Computed values

We ran PET-MAD-S 1.6 (machine-learned potential) on AlPS<sub>2</sub>Se<sub>2</sub> [#1] and found that its lowest q = 0 optical phonon frequency ν<sub>opt</sub> (minus sign if imaginary) is 75.51 cm⁻¹.
When AsGe<sub>2</sub>Ti<sub>3</sub>Zr<sub>3</sub> [#189] is calculated with MACE-MPA-0 (machine-learned potential), the formation energy per atom is -0.85 eV/atom.